Calculated properties

## Y7Cu16Sc8GaTe32 (space group P1)
HSEsol results
D_calc: 6.01 g cm⁻³
formation energy with respect to competing phases: 43 meV atom⁻¹

## Sn₄TeBr₆ (space group R3, No. 146)
r2SCAN+rVV10 results
D_calc: 4.67 g cm⁻³
formation energy with respect to competing phases: 87 meV atom⁻¹
crystal binding energy relative to isolated atoms: 2.92 eV/atom

## Sr₆MgCo₂WO₁₄ (space group P4/n, No. 85)
r2SCAN+U results
D_calc: 5.79 g cm⁻³
formation energy with respect to competing phases: 32 meV atom⁻¹
D(E_F): 0.04 per eV per atom

## La₃CuO₆ (space group P2/m, No. 10)
r2SCAN+U+rVV10 results
rigidity modulus: 57 GPa
tensile modulus: 149 GPa

## Sc₂Te₂Se (space group C2/c, No. 15), neutral Se-site vacancy, Se-rich
r2SCAN+rVV10 results
formation energy: 4.6 eV

## Cr₂Ti₂N₅ (space group C2/m, No. 12)
r²SCAN results
bulk modulus B: 217 GPa

## Mn2AsTe (space group I-42d)
r²SCAN results
rigidity modulus: 7 GPa
tensile modulus: 19 GPa

## ScHgB (space group R-3m), (0001) surface
r²SCAN results
work function φ: 4.1 eV

## Ni₅Al₄Si₄ (space group P4̄3m, No. 215)
r²SCAN results
enthalpy of formation: -0.5 eV/atom

## Ir₂InB (space group P6̄2m, No. 189)
r²SCAN results
atomic volume: 15 Å³/atom

## ZnBe2Te3 (space group Cc)
r2SCAN+rVV10 results
atomic volume: 24 Å³/atom

## CuPo (space group P6₃mc, No. 186)
r2SCAN+rVV10 results
net magnetization: 0.0 μ_B/atom